Calculated properties

orthorhombic FeCoNi2B2 (#42), (110) face, 5.4 Å thick
functional: DFT-PBE
mean nearest-neighbor separation: 2.032 Å
film thickness t from the outermost nuclear positions: 4.591 Å
closest atom–atom distance: 1.951 Å

rhombohedral antimony, Pb(Sb) center, biaxial ε_∥ = -1% on (0001), 12.5% Pb
functional: DFT (LDA)
DOS within ~0.4 eV of E_F: 0.350 states/eV per atom

L10 NiFe, (101) face, 12.3 Å thick
functional: DFT-PBE
mean nearest-neighbor separation: 2.487 Å
film thickness t from the outermost nuclear positions: 10.24 Å
closest atom–atom distance: 2.476 Å

MnPS3 (C2/m), sheet, 1 layer
functional: rVV10
remark: not the ground state
max. atomic spin moment m_s: 4.267 μB

Hf2NbZr2N5 (C2/m)
functional: DFT-PBE
mean atomic volume: 12 A^3/atom

orthorhombic Bi2O2BrCl (#74), Cd(Bi) center (site 2 of 2), 1 out of 8
functional: DFT (LDA)
remark: doubtful: it includes the strain energy of another functional's geometry
energy of substitution: 1.9 eV

ScInO3 (R-3), (11-20) surface, 10.7 Å film
functional: DFT (LDA)
theoretical band-gap energy: 2.4 eV

MoNi, (001)-oriented slab, t_film ≈ 11 Å, surface ∥ parent {001}_tet, Mn replacing the outermost Mo
functional: DFT-PBE
DOS within ~0.2 eV of E_F: 1.171 states/eV per atom
near-E_F spin polarization: -12.43 %
max. atomic spin moment m_s: 3.834 μB

Mg4SnSiO8 (P2/m), neutral Mg vacancy (5-fold site), 28-atom cell
functional: SCAN
cell spin magnetic moment: 2 μB
max. atomic spin moment m_s: 0.461 μB

fluorite-type barium chloride, (110) face, 12.9 Å thick
functional: DFT-r2SCAN
conduction band minimum below the vacuum level: 1.0 eV

orthorhombic LiSi2N3 (#36), (110) face, 4.6 Å thick
functional: WC
remark: doubtful: it includes the strain energy of another functional's geometry
γ_surf: 1.8 J m-2

rhombohedral NbSSe (#160)
functional: PBE+D2
remark: doubtful: it includes the strain energy of another functional's geometry
E_f: -1.0 eV/atom

cubic B4P3N (#215)
functional: DFT-PBEsol
directionally averaged hole effective mass (harmonic mean): 0.273 m_e

rhombohedral Fe4CoNi2 (#166), (0001) face, 11.5 Å thick
functional: DFT-PBE
mean nearest-neighbor separation: 2.370 Å
film thickness t from the outermost nuclear positions: 10.30 Å
closest atom–atom distance: 2.313 Å

trigonal Cu2AlGaO4 (#164), Na(Cu) center, 1 out of 8
functional: SevenNet-0 (machine-learned potential)
energy of substitution: -0.9 eV

monoclinic InGa2Al2As5 (#8), (010) face, 4.1 Å thick
functional: DFT-r2SCAN
theoretical band-gap energy: 2.1 eV